DFT results

When hafnium on the tantalum site (next to 5 Ru and 3 Ta) in trigonal Ta2Ru [P-3m1, No. 164] (substitution level 1/24) is calculated with PBEsol, the substitution energy is -0.2 eV. We ran PBEsol on zinc on the silicon site in stishovite (silicon dioxide) [P42/mnm, No. 136] (substitution level 1/8) and found that its substitution energy is 7.8 eV.